Calculated properties

compound & space group & case & functional & result \\
\hline
monoclinic Y3Ag2Al & C2/m, #12 & - & HSE06 hybrid DFT & electronic density of states near the Fermi level (within about 0.4 eV) 0.578 states/eV per atom \\
hexagonal CaPt3Cu2 & P6/mmm, #191 & neutral vacant copper site (VCu), 36 atoms/cell & DFT (PBEsol) & electronic density of states near the Fermi level (within about 0.4 eV) 0.603 states/eV per atom \\
hexagonal MoIr3 & P6_3/mmc, #194 & substitutional lanthanum impurity at the molybdenum site (LaMo), substituted fraction x = 1/6 & HSE06 hybrid DFT & electronic density of states near the Fermi level (within about 0.4 eV) 0.443 states/eV per atom \\
orthorhombic Sr2MgAg3Bi4 & C222, #21 & substitutional calcium impurity at the strontium site (CaSr), substituted fraction x = 1/6 & DFT (PBEsol) & electronic density of states near the Fermi level (within about 0.4 eV) 0.194 states/eV per atom \\
tetragonal Mo4Al3 & I4/mmm, #139 & neutral vacant molybdenum site (VMo) (next to 6 Al and 8 Mo), 35 atoms/cell & HSE06 hybrid DFT & electronic density of states near the Fermi level (within about 0.4 eV) 0.433 states/eV per atom \\
orthorhombic Ag2Au6Sn & Imm2, #44 & - & DFT (PBEsol) & electronic density of states near the Fermi level (within about 0.4 eV) 0.307 states/eV per atom; highest Γ-point phonon frequency of the simulation cell 140.9 cm⁻¹; enthalpy of mixing ΔH_mix from the I4/mmm end members Au8Sn and Ag8Sn -30.61 meV per atom \\
trigonal Zr2NiAu3Al2 & P3m1, #156 & neutral carbon interstitial (C_i), 32 atoms/cell & r2SCAN meta-GGA & electronic density of states near the Fermi level (within about 0.4 eV) 0.387 states/eV per atom \\
monoclinic Sr3Cu9Al2 & C2/m, #12 & - & HSE06 hybrid DFT & electronic density of states near the Fermi level (within about 0.4 eV) 0.371 states/eV per atom \\